First-principles data

According to PET-OMat-S (machine-learned potential), MnCoNi6 (R-3m, no. 166) has an elastic constant C11 of 292.0 GPa, an elastic constant C12 of 135.7 GPa, an elastic constant C13 of 77.73 GPa, an elastic constant C33 of 346.5 GPa and an elastic constant C44 of 19.40 GPa.